DFT results

Within GGA-PBEsol, InSb$_3$Se$_6$ (#11) is found to have a m$_e$* of 0.21 m_e. A 2D sheet of CuS$_2$C$_2$O$_6$F$_6$ (#2) (1 layer) was studied in HISS (remark: doubtful), where its m$_e$* equals 5.90 m_e. Within GGA-PBEsol, FrRuF6 (R-3m) (remark: doubtful) is found to have a m$_e$* of 5.03 m_e. RbNaLiAsCl$_6$ (#146) was studied in LDA, where its m$_e$* equals 1.21 m_e. Within r2SCAN+D3(BJ), a 2D sheet of As$_2$Se$_3$ (#164) (1 layer) is found to have a m$_e$* of 0.11 m_e. Within WC, MgAlInTe$_4$ (#40) is found to have a m$_e$* of 0.17 m_e. CsRbSrSe$_2$O$_8$ (#160) was studied in r²SCAN, where its m$_e$* equals 0.52 m_e. Within r²SCAN, Mg4AsSe2I (I-4) is found to have a m$_e$* of 0.20 m_e. Within r²SCAN, K4InBr5 (I4/m) is found to have a m$_e$* of 0.52 m_e. Within r2SCAN+D3(BJ), a 2D sheet of SiP (#160) (2 layers) is found to have a m$_e$* of 0.24 m_e. Within GGA-PBEsol, ordered Mg$_{0.2}$Zn$_{0.8}$S$_{0.8}$Se$_{0.2}$ (#44) is found to have a m$_e$* of 0.17 m_e. Na$_2$ZnSnSSe$_3$ (#8) was studied in BEEF-vdW, where its m$_e$* equals 0.18 m_e.